DFT results

crystal & method & result \\
\hline
gas-phase protonolysis Ta(N(CH$_{3}$)$_{2}$)5 + HI → Ta(N(CH$_{3}$)$_{2}$)4I + HN(CH$_{3}$)$_{2}$ & ωB97X-D3(BJ) & Ta-I distance (new bond in the first product) 2.83 Å; Ta-I Mayer bond order (new bond in the first product) 0.92; Hirshfeld charge on the Ta in the first product 0.68 e; H-N distance (new bond in the second product) 1.01 Å; H-N Mayer bond order (new bond in the second product) 0.98 \\
gas-phase reaction Ta(CH$_{3}$O)$_{2}$I$_{3}$ + CH$_{3}$OH → Ta(CH$_{3}$O)$_{3}$I$_{2}$ + HI & ωB97X-D3(BJ) & Ta-I distance (reacting bond in the first reactant) 2.66 Å; Ta-I Mayer bond order (reacting bond in the first reactant) 1.07; Hirshfeld charge on the Ta in the first reactant 0.53 e; H-O distance (reacting bond in the second reactant) 0.96 Å; H-O Mayer bond order (reacting bond in the second reactant) 0.98 \\
insertion TaI$_{5}$(g) + GeH$_{2}$(g) → Ta(GeH$_{2}$I)I$_{4}$(g) & ωB97X-D3(BJ) & Ta-I distance (reacting bond in the first reactant) 2.61 Å; Ta-I Mayer bond order (reacting bond in the first reactant) 1.26; Hirshfeld charge on the Ta in the first reactant 0.34 e \\